Calculated properties

Calculations on Ge5Sn2Te7 [C2/m] with PET-OMAD-S (machine-learned potential) yield a compression modulus of 47 GPa.
With PET-OMat-S (machine-learned potential), we obtain for GeMnS2 [Pmmm] a compression modulus of 64 GPa.
Calculations on FeNi2Pd [P4/mmm] with EAM (force field) yield a compression modulus of 146 GPa.
With PET-OMat-S (machine-learned potential), we obtain for Hf3Nb3SbSn [R3] a compression modulus of 127 GPa.